Computed values

MnNbAs in P-62m, hexagonal by r²SCAN (remark: not the ground state; doubtful) -> atomic volume 15 Å^3/atom